DFT results

At the DFT (LDA) level, trigonal Bi₂STeBr₂ (P3m1) (on the lattice of Bi2STeCl2) shows a wavenumber of the lowest-lying optical phonon at the Brillouin zone centre (negative if imaginary) of 32.93 cm-1.
At the PBEsol+DMFT level, hexagonal cobalt carbodiimide (CoCN₂) (P6₃/mmc) (-2% biaxial strain in the (0001) plane) shows a largest lasting magnetic moment of any d shell in the paramagnetic regime of 0.341 Bohr magnetons, a maximum short-time (τ = 0) d-shell moment of 1.344 Bohr magnetons and a mass enhancement m*/m of 1.677.